formula & case & functional & remark & result \\
\hline
amorphous In-Zn oxide (In:Zn = 5:1) & Zn atom (bonded to 5 O; 3.38 Å from the defect) at an O vacancy holding one H (charge +1; as H on metal; the missing O was bonded to 4 In; nearest metals In at 2.0 Å, In at 2.3 Å, In at 2.5 Å, In at 2.9 Å and Zn at 3.4 Å) & r2SCAN & such values missed their lab check; a learned potential made the glass & C_Q (e²qQ/h) of ⁶⁷Zn 25.4 MHz; asymmetry parameter of the nuclear quadrupole interaction 0.80 \\
amorphous Ga-Zn-O with Ga:Zn = 1:2 & Zn atom (bonded to 4 O; 2.46 Å from the defect) at interstitial H (charge -1; as a hydroxyl; nearest metals Zn at 2.5 Å, Ga at 2.5 Å, Zn at 2.6 Å, Ga at 2.7 Å and Zn at 2.8 Å) & HSE06 on r²SCAN geometries & such values missed their lab check; a learned potential made the glass; it may ionize in a larger cell; metals trap two of the electrons, and in HSE06 such forms are almost never as stable as charge +1 & C_Q (e²qQ/h) of ⁶⁷Zn -19.5 MHz \\
amorphous In-Zn-O with In:Zn = 1:2 & Zn atom (bonded to 4 O at 1.99 to 2.04 Å) (the lower in coupling of 2 such), defect-free quenched configuration #5 & HSE06 on r²SCAN geometries & such values missed their lab check; a learned potential made the glass; the sign means little, as η is near 1 & C_Q (e²qQ/h) of ⁶⁷Zn -17.1 MHz \\
amorphous 5:1:3 indium-gallium-zinc oxide & Zn atom (bonded to 4 O; to 5 O without the defect; 2.23 Å from the defect) at an O vacancy holding two H (charge +2; as one H on metal and a hydroxyl; the missing O was bonded to 2 In, 1 Ga and 1 Zn; nearest metals In at 2.2 Å, Zn at 2.2 Å, In at 2.3 Å, Ga at 2.3 Å and In at 3.4 Å) & r2SCAN & such values missed their lab check; a learned potential made the glass & C_Q (e²qQ/h) of ⁶⁷Zn 41.2 MHz; asymmetry parameter of the nuclear quadrupole interaction 0.17 \\
amorphous Ga-Zn-O with Ga:Zn = 2:1 & Zn atom (bonded to 4 O; 3.26 Å from the defect) at an O vacancy holding two H (charge 0; as two H on metals; the missing O was bonded to 3 Ga; nearest metals Ga at 1.8 Å, Ga at 2.1 Å, Ga at 2.2 Å, Zn at 3.4 Å and Ga at 3.5 Å) & LAK on r²SCAN geometries & such values missed their lab check; a learned potential made the glass & C_Q (e²qQ/h) of ⁶⁷Zn 13.8 MHz \\
amorphous In-Ga-Zn oxide (In:Ga:Zn = 2:1:3) & Zn atom (bonded to 4 O; 3.46 Å from the defect) at an O vacancy holding one H (charge +1; as H on metal; the missing O was bonded to 1 In, 1 Ga and 2 Zn; nearest metals Zn at 1.8 Å, Zn at 1.9 Å, In at 2.2 Å, Ga at 2.3 Å and Zn at 3.4 Å) & r2SCAN & such values missed their lab check; a learned potential made the glass & C_Q (e²qQ/h) of ⁶⁷Zn 23.9 MHz; asymmetry parameter of the nuclear quadrupole interaction 0.12 \\
amorphous In-Zn-O with In:Zn = 1:3 & Zn atom (bonded to 4 O at 1.97 to 2.03 Å), defect-free quenched configuration #6 & r2SCAN & such values missed their lab check; a learned potential made the glass & C_Q (e²qQ/h) of ⁶⁷Zn 15.3 MHz; asymmetry parameter of the nuclear quadrupole interaction 0.71 \\
amorphous Ga-Zn-O with Ga:Zn = 5:1 & Zn atom (bonded to 4 O; to 3 O without the defect; 3.96 Å from the defect) at an O vacancy holding two H (charge +2; as one H on metal and a hydroxyl; the missing O was bonded to 3 Ga; nearest metals Ga at 1.6 Å, Ga at 2.6 Å, Ga at 3.0 Å, Ga at 3.3 Å and Ga at 3.3 Å) & HSE06 on r²SCAN geometries & such values missed their lab check; a learned potential made the glass & C_Q (e²qQ/h) of ⁶⁷Zn -13.3 MHz \\